Computed values

r2SCAN predicts that B on Si's site next to N on Si's site in diamond cubic Si in Fd-3m (charge -1, C3v symmetry, local vibrational mode: the highest of 2, 2-fold degenerate) has a ¹¹B→¹⁰B isotope shift of the harmonic frequency for the defect's B atom of 27.5 1/cm. r2SCAN gives the complex formed by Sn replacing Hf and Si replacing Hf (Sn_Hf–Si_Hf) in monoclinic hafnium oxide (charge +1, C1 symmetry, local vibrational mode: the highest of 3, mainly a stretch of O-Si) (remark: its lab check passed, but had no case like this) a Δω_harm (²⁸Si→³⁰Si at defect Si) of -9.0 1/cm. r2SCAN predicts that the complex formed by a C self-interstitial and P replacing Si (Cᵢ–P_Si) in 4H-silicon carbide in P6₃mc (4H polytype, charge +1, Cs symmetry, local vibrational mode: the highest of 4, mainly a stretch of C-C) (remark: the ground state's spin is unsure) has a harmonic vibrational frequency shift on substituting ¹³C for the defect's ¹²C of -26.4 1/cm and a ¹²C→¹³C isotope shift of the harmonic frequency for one C atom 1.36 Å from the defect's C of -30.4 1/cm. r2SCAN predicts that the complex formed by a N self-interstitial and a N self-interstitial (Nᵢ–Nᵢ) in wurtzite gallium nitride in P6₃mc (charge +2, Cs symmetry, local vibrational mode: the highest of 8 found about its light atoms, shared by the defect's N and N) (remark: the defect has a further local mode, which wasn't calculated) has a ¹⁴N → ¹⁵N isotope shift of the harmonic frequency with both defect N atoms substituted of -44.0 1/cm and a Δω_harm (¹⁴N → ¹⁵N, one N at 1.34 Å from the defect N) of -2.2 1/cm. r2SCAN predicts that the complex formed by a vacancy on the Si sublattice and F replacing O (V_Si–F_O) in α-quartz silica (charge +1, C1 symmetry, local vibrational mode: the highest of 2 found about its light atoms, an asymmetric O-O-Si stretch, in a phonon gap) (remark: its lab check passed, but had no case like this; further local modes may be missing) has an isotopic shift in harmonic frequency when the defect's ¹⁶O is replaced by ¹⁸O of -21.7 1/cm.